Computed values

AlH(CH3)2 adsorbed on Al-terminated RuAl(100) precovered with 2.5 Me-amd per nm², 1.61 nm² cell, Me-amd: N,N'-dimethylacetamidinate by rev-vdW-DF2 => shortest bond from adsorbate Al to surface Al 2.59 Å, shortest bond from adsorbate Al to surface Ru 2.61 Å, shortest bond from adsorbate C to surface Al 2.38 Å, shortest bond from adsorbate H to surface Al 1.76 Å, longest Al-C bond length within the adsorbate 2.09 Å, Al-H bond length within the adsorbate 1.77 Å
AlH(iPr-amd) adsorbed on Al-terminated NiAl(100), iPr-amd: N,N'-diisopropylacetamidinate by rev-vdW-DF2 => shortest bond from adsorbate Al to surface Al 2.50 Å, shortest bond from adsorbate C to surface Al 2.06 Å, shortest bond from adsorbate N to surface Al 2.01 Å, Al-C bond length within the adsorbate 2.50 Å, longest C-C bond length within the adsorbate 1.53 Å, Al-N bond length within the adsorbate 1.98 Å
AlI3(ads) on Ni2Al3(10-11) with Al termination by rev-vdW-DF2 (remark: some starts fell apart, so it may be short-lived) => shortest bond from adsorbate Al to surface Al 2.52 Å, shortest bond from adsorbate I to surface Al 2.79 Å, longest Al-I bond length within the adsorbate 2.74 Å